Calculated properties

At the binary-encounter-Bethe (BEB) theory on G0W0 levels//ωB97X-D3(BJ) level, gaseous MoMe3 (name: trimethylmolybdenum) (remark: not checked against measurements) shows a total electron-impact ionization cross section at 8 eV of 0.0359 Å², a total electron-impact ionization cross section at 10 eV of 0.617 Å², a total electron-impact ionization cross section at 12 eV of 1.82 Å², a total electron-impact ionization cross section at 15 eV of 4.05 Å², a total electron-impact ionization cross section at 20 eV of 8.06 Å² and a total electron-impact ionization cross section at 30 eV of 13.1 Å².

According to binary-encounter-Bethe (BEB) theory on G0W0 levels//ωB97X-D3(BJ), gaseous VCl (name: vanadium monochloride) (remark: not checked against measurements) has a total electron-impact ionization cross section at 8 eV of 0.0667 Å², a total electron-impact ionization cross section at 10 eV of 0.452 Å², a total electron-impact ionization cross section at 12 eV of 1.17 Å², a total electron-impact ionization cross section at 15 eV of 2.70 Å², a total electron-impact ionization cross section at 20 eV of 4.64 Å² and a total electron-impact ionization cross section at 30 eV of 6.89 Å².